According to HSE06, an Au interstitial (Au_i) in alpha-Al2O3 (#167) (charge 0, spin 1/2, about C1 symmetry, nucleus: Al with 5 O at 1.77 to 2.10 Å, 2.41 Å from the atom with the most spin) (remark: this charge is never the stable one; the isotropic part lacks core polarization) has a principal ²⁷Al hyperfine value (smallest in size) of 83.8 MHz, a principal ²⁷Al hyperfine value (middle in size) of 83.9 MHz and a principal ²⁷Al hyperfine value (largest in size) of 100 MHz. At the HSE06 level, Zr at the Al position neighboring Y at the Al position (Zr_Al–Y_Al) in 2H-AlN (charge -1, spin 1, about Cs symmetry, nucleus: Al with 4 N at 1.88 to 1.90 Å, 5.41 Å from the atom with the most spin, mean of 2 alike) (remark: sensitive to the k-mesh; the isotropic part lacks core polarization) shows a principal ²⁷Al hyperfine value (smallest in size) of 3.16 MHz, a principal ²⁷Al hyperfine value (middle in size) of 3.18 MHz and a principal ²⁷Al hyperfine value (largest in size) of 3.99 MHz.